First-principles data

PbNbS2 (No. 194) was studied in r²SCAN, where its main component Vzz of the EFG tensor at Pb equals 39.5 ×10²¹ V/m², its electric field gradient asymmetry η at the lead nucleus equals 0.00, its main component Vzz of the EFG tensor at Nb equals -4.43 ×10²¹ V/m², its electric field gradient asymmetry η at the niobium nucleus equals 0.00, its unsigned quadrupole coupling constant (QCC) of Nb equals 34.2 MHz and its highest nuclear quadrupole resonance frequency of niobium equals 5.71 MHz.
Within r2SCAN+U, BaCu3Ti4O12 (Im-3) is found to have a main component Vzz of the EFG tensor at Ba of 0.00 ×10²¹ V/m², a main component Vzz of the EFG tensor at Cu of -13.2 ×10²¹ V/m², an electric field gradient asymmetry η at the copper nucleus of 0.02, an unsigned quadrupole coupling constant (QCC) of Cu of 70.3 MHz, a highest nuclear quadrupole resonance frequency of copper of 35.1 MHz and a main component Vzz of the EFG tensor at Ti of 0.62 ×10²¹ V/m².
EuThPd2 (No. 11) was studied in r²SCAN, where its main component Vzz of the EFG tensor at Eu equals 2.88 ×10²¹ V/m², its electric field gradient asymmetry η at the europium nucleus equals 0.55, its unsigned quadrupole coupling constant (QCC) of Eu equals 62.8 MHz, its highest nuclear quadrupole resonance frequency of europium equals 17.9 MHz, its main component Vzz of the EFG tensor at Th equals -10.0 ×10²¹ V/m² and its electric field gradient asymmetry η at the thorium nucleus equals 0.61.
Within r²SCAN, NaCdAs (No. 62) is found to have a main component Vzz of the EFG tensor at Na of 0.19 ×10²¹ V/m², an electric field gradient asymmetry η at the sodium nucleus of 0.58, an unsigned quadrupole coupling constant (QCC) of Na of 0.479 MHz, a highest nuclear quadrupole resonance frequency of sodium of 0.252 MHz, a main component Vzz of the EFG tensor at Cd of -2.39 ×10²¹ V/m² and an electric field gradient asymmetry η at the cadmium nucleus of 0.88.